First-principles data

Formula & Space group & Functional & Computed band gap [eV] \\
\hline
tetragonal BiNpO4 & P4/mmm, #123 & DFT-HSE06 & 0.87 \\
Li3FeCuH6 & R-3m & DFT-HSE06 & 3.29 \\
YSc2RhIn3Ge2 & Amm2 & DFT-r2SCAN & 0.00 \\
monoclinic K3UPu2S6 & C2/m, #12 & DFT-HSE06 & 0.74 \\